First-principles data

Task: estimate the r²SCAN-D4//ωB97X-D3(BJ) result for the gas-phase oxidative addition NiCl2 + H2S → NiH(SH)Cl2 (remark: the same calculation in ωB97M-V missed its lab check on transition metals' reaction enthalpies; spin-contaminated; a species has a lower, rearranged form).
Answer: 298 K reaction enthalpy 126.7 kJ mol⁻¹

Q: What does rev-vdW-DF2 give for a bilayer of GaSe-type In2SSe (S-In-In-Se from the bottom) in AbbA BccB stacking (stacking listed bottom to top, anions in uppercase) (remark: not checked against measurements)?
A: The electrostatic potential of the top vacuum region relative to the bottom one is 395.1 mV, the frequency of the shearing vibration between rigid layers is 14.3 cm-1 and the interlayer breathing mode of rigid layers is 24.7 cm-1.

Q: What does r²SCAN ΔSCF on r²SCAN+rVV10 geometries give for a C atom (in C4H12NO3Si; bonded to 3 H and C; one of 3 alike) of the adsorbed product of the step O-SiH2(NHtBu)* + O3 → O-SiH(NHtBu)(OOOH)* (earlier: SiH2(NHtBu)2 binds at O-H and loses NHtBu as tBuNH2) on (101)-oriented α-cristobalite SiO₂ with a single-silanol surface concentration of 4.9 × 10¹⁴ cm⁻² (surface concentration Γ = 0.61 nm⁻²) (remark: its lab check passed, but had no case like this; the product may have lower forms)?
A: The C 1s core ionization energy (relative to the vacuum level of the surface with no adsorbate, calibrated using one experimental peak) is 290.24 eV.

Task: estimate the PW6B95-D3(BJ)//ωB97X-D3(BJ) result for SiH₂ClCH₃ + SiH₄ → SiH₃Cl + SiH₃CH₃ (gas-phase ligand exchange) (remark: not checked against measurements).
Answer: enthalpy of activation at 298 K (singlet pathway, from separated reactants) 254.6 kJ mol⁻¹

Q: What does r²SCAN+rVV10 give for the reaction O-H* + SiMe3(OMe) → O-SiMe3* + MeOH (first ligand exchange) on hydroxylated monoclinic HfO₂(1̄11) surface with terminal and bridging OH densities of 2.3 and 2.3 nm⁻², respectively (1.31 nm² supercell) (remark: this method missed its lab check on barriers; the barrier may be largely the molecule's release from another site; the path ends above the lowest product, and the step's own rise may be far lower; the saddle covers only part of the step)?
A: The overall energy barrier including desorption (largest rise from any state to a later one) is 1.36 eV.

Q: What does HSE06//r²SCAN+rVV10 give for the removal of one surface atom as GeCl4(g) on monolayer H-terminated Ge(111) (one H per top Ge atom) after adsorbing 4.8 HCl molecules per nm² (1.25 nm² supercell) (remark: not checked against measurements; a rebuilt layer, which a real surface needn't reach; an upper bound)?
A: The energy of removal at the most favourable site found, using surface ligands where any are needed is 2.96 eV.

Q: What does r²SCAN+rVV10 give for the reaction (O)2Zr(NMe2)2* + H2O → (O)2Zr(NMe2)(OH)* + HNMe2 (co-reactant's ligand exchange; following O-H* + Zr(NMe2)4 → O-Zr(NMe2)3* + HNMe2 and then O-H* + O-Zr(NMe2)3* → (O)2Zr(NMe2)2* + HNMe2; the grafted Zr is bonded to four O of the surface) on hydroxylated monoclinic ZrO2(-111), with 4.5 bridging OH per nm² (1.33 nm² cell) (remark: this method missed its lab check on barriers; a higher saddle may lie on the way; the path ends above the lowest product, and the step's own rise may be far lower; the saddle covers only a later part of the step)?
A: The overall energy barrier including desorption (largest rise from any state to a later one) is 1.59 eV.

Task: estimate the r²SCAN-D4//ωB97X-D3(BJ) result for the gas-phase abstraction WH2Cp2 + O → WHCp2 + OH (remark: the same calculation in ωB97M-V missed its lab check on activation energies; the saddle lies below the separated products; strong spin-orbit coupling is left out).
Answer: 298 K activation enthalpy for the triplet channel measured from the separated-reactant asymptote -210.6 kJ mol⁻¹

Task: estimate the optB86b-vdW on r²SCAN geometries result for Sn on Si's site in ZrSi2 (Cmcm) (the lowest of the inequivalent sites, rich limits set by the pure elements or spontaneous vacancies, ignoring other compounds) (remark: not checked against measurements).
Answer: solution energy of Sn under Zr-rich conditions, relative to bulk Sn -0.34 eV and solution energy of Sn under Si-rich conditions, relative to bulk Sn 0.67 eV

Q: What does PBEsol ΔSCF on r²SCAN geometries give for lanthanum-site zirconium complexed with lanthanum-site hafnium (ZrLa–HfLa) in A-La₂O₃ (charge +2, on the O site with 4 La at 2.37 to 2.45 Å, atom: Zr with 5 O at 2.01 to 2.16 Å, part of the defect) (remark: such values missed their lab check, which had only other elements)?
A: The Zr 3d XPS chemical shift vs. Zr on the La site (q = +1) is -0.07 eV.

Q: What does B3LYP-D4/C-PCM with 12 explicit outer waters give for [Pb(H₃SiO₄)(OH)(H₂O)₂] in aqueous solution (seesaw, singlet, ligand bound by 1 O, protonated at O ×3; ligand, in any protonation state: silicate)?
A: The average distance between Pb and the ligand's coordinating O is 2.313 Å, the ⟨r(Pb–OOH)⟩ is 2.299 Å, the average Pb–Ow bond distance is 2.654 Å, the number of solute–H···OH₂ hydrogen bonds to the outer waters is 6 and the number of hydrogen bonds donated to the solute by outer-shell water molecules is 6.

Task: estimate the rev-vdW-DF2 result for CH₃C(CH₃)NH adsorbate on Ni₂Al₃(101̄1), Al-terminated.
Answer: shortest C-Al distance (adsorbate C, surface Al) 2.13 Å, shortest N-Al distance (adsorbate N, surface Al) 1.97 Å, C-C bond length of the adsorbed species 1.53 Å and d_C–N of the adsorbed species 1.52 Å

Q: What does r²SCAN on HSE06 geometries give for fluorine in an interstitial position complexed with zinc-site lithium (Fᵢ–Li(Zn)) in monoclinic InGaZnO₄ (P2/m, no. 10) (Ga and Zn ordered in rows, charge +1, spin 3/2, about C1 symmetry, nucleus: Li with 1 F at 1.87 Å and 3 O at 1.94 to 2.22 Å, part of the defect, 2.41 Å from the atom with the most spin)?
A: The contact hyperfine coupling to the lithium-7 nucleus is -0.47 MHz, the dipolar HFCC A_dip of ⁷Li (A∥ = A_iso + 2A_dip) is 0.61 MHz, the ⁷Li quadrupolar coupling constant CQ is -0.26 MHz and the spin density integrated over the atom's Voronoi cell is 0.002 electrons.

Q: What does DFT (PBEsol) give for Co migration by the vacancy mechanism in theta-TaN (P-6m2) (path: the lowest for long-range travel within one plane, on Ta's site, paired with a vacancy of Ta) (remark: a doubtful electronic state; not checked against measurements)?
A: The migration energy is 2.94 eV.

Q: What does ωB97X-D3(BJ) give for the gas-phase protolysis WH2Cp2 + CH3SH → WH(CH3S)Cp2 + H2?
A: The entropy of reaction at 298 K and 1 bar is -52.9 J/(mol K) and the ZPE correction to ΔH_rxn is -10.9 kJ mol⁻¹.

Q: What does harmonic transition-state theory on rev-vdW-DF2 give for the reaction Al(CH3)3* → Al(CH3)2* + CH3* on Al/Co-terminated CoAl(110) precovered with 6.6 CO per nm² (0.91 nm² cell) (remark: this method missed its lab check on clean surfaces' barriers; an adsorbed state may be short-lived; the layer rearranges into a higher form than its reference, and a lower one may exist; no saddle, as the path falls straight to the products; DFT didn't follow the whole path)?
A: The decadic logarithm of the forward rate coefficient in s⁻¹ at 200 °C is 11.0, the decadic logarithm of the forward rate coefficient in s⁻¹ at 300 °C is 11.1 and the decadic logarithm of the forward rate coefficient in s⁻¹ at 400 °C is 11.1.